First-principles data

r2SCAN meta-GGA predicts that tetragonal ZnCdMg2Se4 in P-4m2, no. 115 (biaxial ε∥ = +2%, (110) plane) has a strain perpendicular to the (110) plane of -2.784 %. r2SCAN meta-GGA gives tetragonal SnCdK2S4 in I-42m, no. 121 (biaxial ε∥ = +0.5%, (110) plane) a strain perpendicular to the (110) plane of -0.340 %. HSE06 hybrid DFT gives tetragonal ordered Mg0.5Zn0.5Te in I-42d, no. 122 (biaxial ε∥ = -0.5%, (110) plane) a strain perpendicular to the (110) plane of 0.419 %. r2SCAN meta-GGA predicts that tetragonal perovskite PTO (biaxial ε∥ = +1%, (110) plane) has a strain perpendicular to the (110) plane of -0.446 %.